DFT results

compound & space group & method & remark & result \\
\hline
ScAcTeO6 & No. 149 & LMBJ & doubtful & direction-averaged hole mass m_h (harmonic mean) 2.132 m₀ \\
Li2TeI6 & No. 162 & optB88-vdW & - & direction-averaged hole mass m_h (harmonic mean) 0.967 m₀ \\
CdGe2O2Br2 & No. 12 & r2SCAN+rVV10 & - & direction-averaged hole mass m_h (harmonic mean) 1.282 m₀; highest Gamma-point phonon wavenumber of the calculated cell 536.6 cm-1 \\
Au2ThRb2Te4 & No. 12 & GGA-PBEsol & doubtful & direction-averaged hole mass m_h (harmonic mean) 0.311 m₀ \\